DFT results

ZrH2I2 in No. 12 by optB86b-vdW -> net spin moment 0.00 μB/atom